DFT results

## Cd₄Te₃S (space group #115)
r²SCAN+rVV10 results
ΔHf: -0.6 eV atom⁻¹

## inverse Heusler Mn2RuSi (space group F-43m)
r²SCAN results
ΔHf: -0.4 eV atom⁻¹

## FeGe₃ (space group #2)
r²SCAN results
ΔHf: 0.3 eV atom⁻¹

## Sr3NpO6 (space group R-3)
r²SCAN results
ΔHf: -3.3 eV atom⁻¹
expt.: Sr3NpO6 (phase not stated): formation enthalpy = -3125.8 kJ/mol (single crystal, 298 K)

## wolframite-type NbScO₄ (space group #13)
HSE results
ΔHf: -3.2 eV atom⁻¹

## AgCuAl2S4 (space group I-4)
r²SCAN results
ΔHf: -0.9 eV atom⁻¹

## HgMgSe₂ (space group #31)
r²SCANh results
ΔHf: -0.9 eV atom⁻¹

## PbMnCo₂ (space group #225)
r²SCAN results
ΔHf: 0.2 eV atom⁻¹

## Be₃CdTe₄ (space group #215)
r²SCAN results
ΔHf: -0.4 eV atom⁻¹

## ZrAsTe (space group #71)
r²SCAN+D4 results
ΔHf: -1.0 eV atom⁻¹

## Fe₂O₄B warwickite (space group #14)
r²SCAN+U+rVV10 results
ΔHf: -2.0 eV atom⁻¹

## Ir₃SrB₂ (space group #191)
r²SCAN results
ΔHf: -0.6 eV atom⁻¹

## Ni₃Sb₄O₆F₆ (space group #217)
r²SCAN+U results
ΔHf: -1.9 eV atom⁻¹

## Au₅Pd₅Y₂ (space group #12)
r²SCAN results
ΔHf: -0.6 eV atom⁻¹

## Ta₅Ge₃B (space group #193)
r²SCAN+rVV10 results
ΔHf: -0.5 eV atom⁻¹

## SrZn2N2 (space group P-3m1)
r²SCAN results
ΔHf: -0.4 eV atom⁻¹